First-principles data

PET-OMat-S (machine-learned potential) gives Hf2 N1 Zn1 [R-3m, #166] ((0001) biaxial strain, ε = -2.4%) a strain energy E$_{s}$ of 17.45 meV per atom and a mean in-plane stress σ$_{∥}$ (positive = tensile) of -7.577 GPa.